First-principles data

InGeTe3 (R-3) by PET-MAD-S 1.6+D3(BJ) (machine-learned potential) → bulk modulus B0 27 GPa
MgZn3S2Se2 (Pmm2) by DFT-HSE06 → heat of formation -1.05 eV per atom
SnPbSe2, nanosheet, constrained to the SnHgSe2 lattice by DFT (LDA) → theoretical Eg^dir 0.670 eV
Cs2SrS2O8 (R-3m) by DFT-HSE06 → atomic volume 17.1 Å3/atom
TaMoSi3C5 (P3m1) by PET-OMat-S (machine-learned potential) → bulk modulus B0 197 GPa
YTeF (P63/mmc), +1.2% uniaxial strain along [11-20] by DFT-r2SCAN → strain energy per atom 0.781 meV atom⁻¹, σ_uniaxial (tensile > 0) 0.922 GPa
C6H6INO (P21) by HISS+SOC → theoretical band-gap energy 4.62 eV
Ag2Al2SeS3 (C2) by DFT-HSE06 → theoretical band-gap energy 2.94 eV
C14H12N2Se4 (P-1), at 2 GPa by r2SCAN+rVV10 → conduction-band effective mass 0.83 m_e
MnNi6 (C2/m) by DFT-r2SCAN → magnetization M 1.08 Bohr magnetons per atom
ZnN6 (C2), at 4 GPa by vdW-DF2 → harmonic average of the effective mass of holes over crystal directions 3.113 m_e, median photon energy of the optical transitions 5.644 eV
Rh2Ni3 (Immm), +1.5% biaxial strain in (001), no Poisson relaxation by PET-OMat-S (machine-learned potential) → strain energy per atom 7.283 meV atom⁻¹, average in-plane stress (σxx + σyy)/2 (tensile > 0) 6.117 GPa
MnNiSb2 (P-3m1) by DFT-PBEsol (remark: not the ground state) → mean density of states in a window of roughly ±0.2 eV centred on EF 0.715 states/eV per atom, average band velocity magnitude at EF 4.313 10⁵ m/s, spin polarization near EF -32.70 %, G_Hill 46.74 GPa, aggregate Young's modulus Y (VRH) 121.1 GPa, second-order elastic constant C11 138.5 GPa
KIrF6 (R-3m) by DFT (LDA) → magnetization M 0.25 Bohr magnetons per atom
Ag4TiTe4 (I-42m) by DFT-r2SCAN → conduction-band effective mass 0.98 m_e
Cr4Al11 (P-1) by DFT-r2SCAN → magnetization M 0.33 Bohr magnetons per atom